Calculated properties

TcO(SO4)·H2O (space group C2/m) / r2SCAN / highest magnetic moment on any atom: 1.47 Bohr magnetons / magnetisation μ0M: 0.29 T
SrLaFeO4 (space group I4mm) / r²SCAN+U / highest magnetic moment on any atom: 3.86 Bohr magnetons / magnetisation μ0M: 0.00 T / energy advantage of parallel spin alignment over the best alternative arrangement: -228 meV per magnetic atom [experimental value: SrLaFeO4 (K2NiF4 type, I4/mmm): ordered moment 4.96 μB (single crystal, for Fe)]
tetragonal Fe2Ca2O5 (space group I-42m) / r²SCAN+U+rVV10 / highest magnetic moment on any atom: 3.72 Bohr magnetons / magnetisation μ0M: 0.00 T / energy advantage of parallel spin alignment over the best alternative arrangement: -214 meV per magnetic atom [experimental value: Fe2Ca2O5 (Pnma): ordered moment 4.5 μB (for Fe, 4.2 K)]
K4HfMn2As4 (space group I-42m) / r²SCAN+rVV10 / highest magnetic moment on any atom: 4.23 Bohr magnetons / magnetisation μ0M: 0.00 T / energy advantage of parallel spin alignment over the best alternative arrangement: -61 meV per magnetic atom